First-principles data

polar orthorhombic (Pca21) Hf0.5Zr0.5O2 with Ca on 3.12% of the cation sites and compensating vacancies on 1.56% of the O sites, (111) film at +1% biaxial strain, one quasi-random Zr16Hf15CaO63 cell, uniform polarization reversal with oxygen crossing the cation planes, through Pbcm by r2SCAN+rVV10 => mean anion–cation relative displacement 0.722 Å, average effective charge carried by an anion during switching -2.01 e
Zn and Zr co-doped wurtzite AlN (4.17% and 4.17% of cation sites, respectively), unstressed, one Al₄₄Zn₂Zr₂N₄₈ SQS, uniform polarity inversion across the flat-layer hexagonal state by r2SCAN+rVV10 => mean anion–cation relative displacement 1.170 Å, average effective charge carried by an anion during switching -2.97 e
wurtzite GaN with In on 8.33% of the cation sites, stress-free, one quasi-random Ga44In4N48 cell, uniform polarization reversal through the layered hexagonal structure by r2SCAN+rVV10 => mean anion–cation relative displacement 1.283 Å, average effective charge carried by an anion during switching -2.97 e
wurtzite GaN containing 33.3 at.% indium relative to total cations, unstressed, one Ga₃₂In₁₆N₄₈ SQS, uniform polarity inversion across the flat-layer hexagonal state by r2SCAN+rVV10 => mean anion–cation relative displacement 1.310 Å, average effective charge carried by an anion during switching -2.97 e
Ti-doped polar orthorhombic Hf₀.₅Zr₀.₅O₂ (Pca2₁) with Ti on 6.25% of cation sites, stress-free, single Hf₁₅Zr₁₅Ti₂O₆₄ special quasirandom structure, collective polarization reversal through the nonpolar tetragonal intermediate by r2SCAN+rVV10 => mean anion–cation relative displacement 0.567 Å, average effective charge carried by an anion during switching -1.96 e
Ce-doped polar orthorhombic ZrO₂ (Pca2₁) with Ce on 6.25% of cation sites, (111) layer under equibiaxial strain of -2%, one Zr₃₀Ce₂O₆₄ special quasi-random cell, domain-wall-free switching through Pbcm with oxygen displaced across the cation layers by r2SCAN+rVV10 => mean anion–cation relative displacement 0.683 Å, average effective charge carried by an anion during switching -2.03 e
vacancy-compensated Mg-doped Pca2₁ HfO₂, Mg on 3.12% of cation sites and vacancies on 1.56% of O sites, (001) layer under equibiaxial strain of -3%, one Hf₃₁MgO₆₃ special quasi-random cell, domain-wall-free switching through Pbcm with oxygen displaced across the cation layers by r2SCAN+rVV10 => mean anion–cation relative displacement 0.680 Å, average effective charge carried by an anion during switching -1.93 e
Al/Ta co-substituted Pca2₁ ZrO₂ (Al on 6.25% of cation sites, Ta on 6.25% of cation sites), stress-free, single Zr₂₈Al₂Ta₂O₆₄ special quasirandom structure, collective polarization reversal through the nonpolar tetragonal intermediate by r2SCAN+rVV10 => mean anion–cation relative displacement 0.504 Å, average effective charge carried by an anion during switching -1.97 e
polar orthorhombic (Pca21) HfO2 with Si on 3.12% of the cation sites and uncompensated vacancies on 3.12% of the O sites, stress-free, one quasi-random Hf31SiO62 cell, uniform polarization reversal with the polar and spacer layers swapping roles by r2SCAN+rVV10 => mean anion–cation relative displacement 0.529 Å, average effective charge carried by an anion during switching -1.98 e
Ta-doped polar orthorhombic (Pca2_1) HfO₂ with Ta on 12.5% of the cation sites and compensating vacancies on 3.12% of the cation sites, no applied stress, one quasirandom Hf₂₇Ta₄O₆₄ supercell, single-domain homogeneous reversal, Pbcm-mediated, O crossing from one side of the cation planes to the other by r2SCAN+rVV10 => mean anion–cation relative displacement 0.678 Å, average effective charge carried by an anion during switching -2.04 e
polar orthorhombic (Pca21) HfO2 with Al on 6.25% of the cation sites and compensating vacancies on 1.56% of the O sites, (111) film at +1% biaxial strain, one quasi-random Hf30Al2O63 cell, uniform polarization reversal with oxygen crossing the cation planes, through Pbcm by r2SCAN+rVV10 => mean anion–cation relative displacement 0.767 Å, average effective charge carried by an anion during switching -2.03 e
polar orthorhombic (Pca21) HfO2 with Si on 6.25% of the cation sites, (001) film at -2% biaxial strain, one quasi-random Hf30Si2O64 cell, uniform polarization reversal through the tetragonal structure by r2SCAN+rVV10 (remark: the tetragonal structure is distorted) => mean anion–cation relative displacement 0.528 Å, average effective charge carried by an anion during switching -1.98 e
vacancy-compensated Sc-doped Pca2₁ ZrO₂, Sc on 6.25% of cation sites and vacancies on 1.56% of O sites, Zr₃₀Sc₂O₆₃ SQS (one configuration), (001) film strained biaxially by -3%, collective polarization reversal, o-t-o path by r2SCAN+rVV10 => mean anion–cation relative displacement 0.586 Å, average effective charge carried by an anion during switching -2.08 e
polar orthorhombic (Pca21) ZrO2 with Al on 6.25% of the cation sites and compensating vacancies on 1.56% of the O sites, (001) film at +1% biaxial strain, one quasi-random Zr30Al2O63 cell, uniform polarization reversal with the polar and spacer layers swapping roles by r2SCAN+rVV10 => mean anion–cation relative displacement 0.403 Å, average effective charge carried by an anion during switching -1.94 e
Ge-doped polar orthorhombic ZrO₂ (Pca2₁) with Ge on 6.25% of cation sites, Zr₃₀Ge₂O₆₄ SQS (one configuration), (111) film strained biaxially by 0%, collective polarization reversal, o-t-o path by r2SCAN+rVV10 => mean anion–cation relative displacement 0.473 Å, average effective charge carried by an anion during switching -1.94 e
polar orthorhombic (Pca21) ZrO2 with Gd on 6.25% of the cation sites and compensating vacancies on 1.56% of the O sites, stress-free, one quasi-random Zr30Gd2O63 cell, uniform polarization reversal through the tetragonal structure by r2SCAN+rVV10 => mean anion–cation relative displacement 0.522 Å, average effective charge carried by an anion during switching -1.99 e
Al/Ta co-substituted Pca2₁ HfO₂ (Al on 6.25% of cation sites, Ta on 6.25% of cation sites), all stresses relaxed to zero, one SQS model Hf₂₈Al₂Ta₂O₆₄, homogeneous (not domain-wall) switching with polar and spacer layers swapped by r2SCAN+rVV10 => mean anion–cation relative displacement 0.514 Å, average effective charge carried by an anion during switching -1.95 e
V- and N-doped o-Hf₀.₅Zr₀.₅O₂ (Pca2₁), V on 6.25% of cation sites and N on 3.12% of anion sites, stress-free, single Hf₁₅Zr₁₅V₂O₆₂N₂ special quasirandom structure, collective polarization reversal through the nonpolar tetragonal intermediate by r2SCAN+rVV10 => mean anion–cation relative displacement 0.530 Å, average effective charge carried by an anion during switching -1.95 e
vacancy-compensated Nd-doped Pca2₁ ZrO₂, Nd on 6.25% of cation sites and vacancies on 1.56% of O sites, all stresses relaxed to zero, one SQS model Zr₃₀Nd₂O₆₃, homogeneous (not domain-wall) switching with polar and spacer layers swapped by r2SCAN+rVV10 => mean anion–cation relative displacement 0.514 Å, average effective charge carried by an anion during switching -1.97 e
Mg and Ti co-doped wurtzite AlN (12.5% and 12.5% of cation sites, respectively), unstressed, one Al₃₆Mg₆Ti₆N₄₈ SQS, uniform polarity inversion across the flat-layer hexagonal state by r2SCAN+rVV10 => mean anion–cation relative displacement 1.131 Å, average effective charge carried by an anion during switching -3.02 e
wurtzite ZnO with Li on 4.17% of the cation sites and In on 4.17% of the cation sites, stress-free, one quasi-random Zn44Li2In2O48 cell, uniform polarization reversal through the layered hexagonal structure by r2SCAN+rVV10 => mean anion–cation relative displacement 1.238 Å, average effective charge carried by an anion during switching -2.00 e
Te-doped polar orthorhombic HfO₂ (Pca2₁) with Te on 6.25% of cation sites, stress-free, single Hf₃₀Te₂O₆₄ special quasirandom structure, collective polarization reversal through the nonpolar tetragonal intermediate by r2SCAN+rVV10 (remark: the tetragonal structure is distorted) => mean anion–cation relative displacement 0.555 Å, average effective charge carried by an anion during switching -1.87 e
wurtzite Al0.83Sc0.17N with La on 2.08% of the cation sites, stress-free, one quasi-random Al39Sc8LaN48 cell, uniform polarization reversal through the layered hexagonal structure by r2SCAN+rVV10 => mean anion–cation relative displacement 1.149 Å, average effective charge carried by an anion during switching -2.97 e
polar orthorhombic (Pca21) Hf0.5Zr0.5O2 with B on 12.5% of the cation sites and compensating vacancies on 3.12% of the O sites, stress-free, one quasi-random Hf14Zr14B4O62 cell, uniform polarization reversal through the tetragonal structure by r2SCAN+rVV10 (remark: the tetragonal structure is no minimum here, so the path may pass by others) => mean anion–cation relative displacement 0.452 Å, average effective charge carried by an anion during switching -1.96 e